DFT-r2SCAN predicts that the (111) surface of Cu2Ta4O11 (C2/c) has a surface energy of 1.18 J/m2.
DFT-r2SCAN gives the (10$\bar{1}$) facet of monoclinic Ac$_4$Cu$_2$Te$_3$ (C2/m) a surface energy of 0.57 J/m2.
DFT-r2SCAN predicts that the (10$\bar{1}$1) facet of hexagonal Ni$_6$Ge$_2$Si (P$\bar{6}$2m) (spin-restricted) has a surface energy of 1.81 J/m2.
r²SCAN+rVV10 gives PdK₆I₄(01-12) surface (R-3c) a surface energy of 0.21 J/m2.